DFT (r2SCAN) run on CaCu2O4 (Pmna, no. 53) finished: highest polar longitudinal optical phonon frequency = 715 cm^-1